LAK on r2SCAN+rVV10 geometries run on 2H-WSe2 (P63/mmc) with Ge on 2.08% of the Se sites (6.7×10²⁰ cm⁻³), bulk layered crystal, periodic array of neutral dopants, at the undoped r2SCAN+rVV10 lattice, no spin-orbit coupling (remark: not checked against measurements; the valence band edge is ill-defined) finished: calculated mean energy of the impurity band in the gap (above the valence band edge) = 0.43 eV, calculated bottom of the impurity band in the gap (above the valence band edge) = 0.37 eV, calculated top of the impurity band in the gap (above the valence band edge) = 0.55 eV, filling of the impurity band in the gap = 0.0 %, share on Ge of the impurity band in the gap = 31 %, share on Ge's neighbors of the impurity band in the gap = 24 %
RPBE on r2SCAN geometries run on Ta2N in P-31m, interstitial Be (remark: not checked against measurements) finished: solution energy (against bulk Be) = 2.19 eV
HSE06 hybrid DFT run on periclase (MgO), Cu_Mg defect, charge +1, spin 1, about Oh symmetry, nucleus: O with 1 Cu at 2.03 Å and 5 Mg at 2.11 to 2.21 Å, 2.03 Å from the atom with the most spin, mean of 6 alike finished: isotropic ¹⁷O hyperfine coupling a = -21.2 MHz, axial ¹⁷O hyperfine coupling b (A∥ = a + 2b) = -13.6 MHz, quadrupole coupling eQVzz/h of ¹⁷O = -4.38 MHz, field-gradient asymmetry η = 0.00, net spin on the atom (in its Voronoi cell) = 0.151 electrons, net s spin on the atom (in its PAW sphere) = 0.006 electrons
r2SCAN+rVV10 on rescaled r2SCAN geometries run on Al1 Co1 in Pm-3m, #221, P_i defect, preferred site, P chemical potential from P2(g) (remark: not checked against measurements; run without spin, though r2SCAN would give the crystal moments; the small cell strains the interstitial, raising its energy) finished: solution energy (without zero-point energy) = 5.25 eV, solution energy (with zero-point energy from r2SCAN) = 5.31 eV
r2SCAN-D4/SMD//B3LYP-D4 run on oxidation of the Ge-Si linkage of the cluster GeH(SiH3)2-SiH3, modelling SiGe, by aqueous CH₃COOOH in the presence of HF, 3 extra explicit H2O, preassociated etchant at 1 mol/L, concerted oxidation (remark: this method missed its lab check; ωB97M-V's barriers for Ge and SiGe are far above those from measured etch rates) finished: Gibbs energy barrier at 25 °C (largest rise from the reactants or any minimum reached first) = 79.2 kJ/mol, log10 of the Eyring rate per bond in s⁻¹ (25 °C, 1 mol/L of preassociated etchant) = -1.1
HSE06 on r2SCAN geometries run on tetragonal SnO2 (P42/mnm) with 3.12% of the O atoms replaced by I (1.7×10²¹ cm⁻³), periodic neutral dopants, r2SCAN lattice of the undoped material, dopant site symmetry m, SOC not included (remark: this method missed its lab check; the host is distorted throughout the cell; another form is close in energy, and other methods may prefer it) finished: calculated change in the band gap (undoped host with as many electrons in jellium) = -0.156 eV, rise of the absorption edge (undoped host with as many electrons in jellium) = 1.752 eV, optical effective mass (undoped host with as many electrons in jellium) = 0.418 m_e, unscreened plasma energy (undoped host with as many electrons in jellium) = 2.38 eV
LAK on r2SCAN geometries run on amorphous ternary oxide containing indium and zinc in a mole ratio of 1 to 2, O atom (bonded to 1 In and 2 Zn; 3.76 Å from the defect) at an O vacancy (charge 0; the missing O was bonded to 5 Zn; nearest metals Zn at 1.7 Å, Zn at 1.8 Å, Zn at 2.0 Å, Zn at 2.1 Å and Zn at 2.5 Å) (remark: such values missed their lab check; a learned potential made the glass; it may ionize in a larger cell) finished: quadrupole coupling C_Q of ¹⁷O = 3.89 MHz
PBEsol ΔSCF on r2SCAN+rVV10 geometries run on hydroxylated wurtzite ZnO(0001), with 5.6 bridging OH per nm², surface Zn atom (bonded to 3 O, and to O of the adsorbate; 1.2 Å below the adsorbate-free surface's top heavy atom) beside the adsorbed product of the step O-SnCl3* + H2O → O-SnCl2(OH)* + HCl (earlier: SnCl4 binds at O-H and loses Cl as HCl), coverage 0.92 per nm² (remark: its lab check passed, but had no case like this; the slab has an unscreened polarization field; the slab's own field lowers the top's lines by roughly 0.2 eV against the substrate's; the product may have lower forms) finished: core-level Zn 2p3/2 binding-energy shift (relative to the substrate's own line) = 0.19 eV